Simulation summary

At the PBEsol+D3(BJ) level, InGaO3 in Cm ((100)-plane biaxial strain: +1.5%) shows a calculated bandgap energy of 0.8 eV. When unstrained InGaO3 (β-Ga2O3 type, C2/m) is measured, the band gap is 3.3 eV (approximate).

According to DFT (LDA), gallium antimonide in F-43m (lattice fixed to that of GaBi) has a calculated bandgap energy of 0.0 eV. As measured, unstrained GaSb (zincblende, F-43m) has a band gap of 0.67 eV (300 K).